Q: What does PET-MAD, by heating in classical dynamics give for BeMoO₄ (beryllium molybdate) [P3₁21, no. 152] (temperature: 1200)?
A: The lowest temperature at which the thermally averaged structure changes symmetry on heating in MD with a foundation-model potential is 412 K.